Simulation summary

ZnCuScMg (P4/nmm); SCAN+rVV10; density of states within about 0.4 eV of the Fermi level 0.425 states/eV per atom
Al6AuCuLa6Si4 (P-62m), +3% (0001) biaxial strain; PBEsol; density of states within about 0.4 eV of the Fermi level 0.492 states/eV per atom; energy relative to the unstrained cell 14.34 meV/atom; mean in-plane stress, positive in tension 3.338 GPa
TiNbRh6Ga4 (Cmmm); HISS+SOC; density of states within about 0.4 eV of the Fermi level 0.275 states/eV per atom
AuPt (Cmmm); PBEsol; density of states within about 0.4 eV of the Fermi level 0.635 states/eV per atom
SnGePb4 (P-3m1), at a pressure of 1 GPa; PBEsol; density of states within about 0.4 eV of the Fermi level 0.285 states/eV per atom
Nb2Si5C4Ge3 (R3m), at a pressure of 1 GPa; r2SCAN; density of states within about 0.4 eV of the Fermi level 0.390 states/eV per atom
Sn2Si5C4Ge3 (R3m), at a pressure of 1.5 GPa; r2SCAN+rVV10; density of states within about 0.4 eV of the Fermi level 0.176 states/eV per atom
Sn2VMo2Se10 (P-3m1); r2SCAN+rVV10; density of states within about 0.4 eV of the Fermi level 0.477 states/eV per atom; spin polarisation near the Fermi level 25.96 %; largest spin moment on one atom 1.576 μB
Mo3NbSe6Te2 (P3m1), at a pressure of 4 GPa; LDA; density of states within about 0.4 eV of the Fermi level 0.297 states/eV per atom
TaNbVO6 (P42nm), treated as non-magnetic; r2SCAN; density of states within about 0.4 eV of the Fermi level 0.418 states/eV per atom; energy relative to the ferromagnetic start 1044 meV per V atom
MoCo (Pmma); WC; density of states within about 0.4 eV of the Fermi level 1.004 states/eV per atom
Ta4MoSe10 (R3m); r2SCAN+rVV10; density of states within about 0.4 eV of the Fermi level 0.513 states/eV per atom
Ti2ZrHfSi8 (Pm), ε_biax = +1.6% in the (100) plane, all other strains zero; optB88-vdW; density of states within about 0.4 eV of the Fermi level 0.306 states/eV per atom
Pd13Ti3 (P-6m2), at the lattice parameters of Ti3Ni13; PBEsol; density of states within about 0.4 eV of the Fermi level 0.639 states/eV per atom
Sn3ZrS7Te (P3m1), at the lattice parameters of TiSn3S7Te; LDA; density of states within about 0.4 eV of the Fermi level 0.185 states/eV per atom
PtCr2WC (P4/mmm), at the lattice parameters of WCr2PtN; WC; density of states within about 0.4 eV of the Fermi level 0.865 states/eV per atom; largest spin moment on one atom 1.367 μB
InAl3Ru2Ag (Amm2), +3.6% (001) biaxial strain; r2SCAN; density of states within about 0.4 eV of the Fermi level 0.399 states/eV per atom; energy relative to the unstrained cell 22.16 meV/atom; mean in-plane stress, positive in tension 6.468 GPa
TiPt (C2/m); LDA (VWN); density of states within about 0.4 eV of the Fermi level 1.046 states/eV per atom
Ge8Bi2AsP3 (Pm), at the lattice parameters of Sn8Bi2AsP3; PBEsol; density of states within about 0.4 eV of the Fermi level 0.330 states/eV per atom
Ni12CoSn3 (P4/mmm); r2SCAN; density of states within about 0.4 eV of the Fermi level 0.807 states/eV per atom; spin polarisation near the Fermi level -41.67 %; largest spin moment on one atom 2.169 μB
R-phase TiNi (P-3); PBEsol; density of states within about 0.4 eV of the Fermi level 1.187 states/eV per atom
V2SrO4 (Cmcm); PBEsol; density of states within about 0.4 eV of the Fermi level 0.522 states/eV per atom; spin polarisation near the Fermi level 70.52 %; shear modulus (Hill average) 89.07 GPa; Young's modulus (Hill average) 214.9 GPa; Poisson's ratio (Hill average) 0.206; longitudinal speed of sound in a polycrystal 6.598 km/s
Au2Pd9Cr (I4/mmm); r2SCAN; density of states within about 0.4 eV of the Fermi level 1.183 states/eV per atom; spin polarisation near the Fermi level 21.88 %; largest spin moment on one atom 3.473 μB
Sn5SSe8Te (P3m1); rev-vdW-DF2; density of states within about 0.4 eV of the Fermi level 0.186 states/eV per atom